Computed values

Calculations on delta-Y2S3 in P21/m with r2SCAN meta-GGA yield a B/G of 2.11, a longitudinal sound velocity of 5.52 km/s, a v_t of 2.97 km/s, a mean sound velocity v_m of 3.32 km/s, a characteristic Debye temperature Θ of 343 K and a glass limit of κ_lat of 0.77 W/(m·K).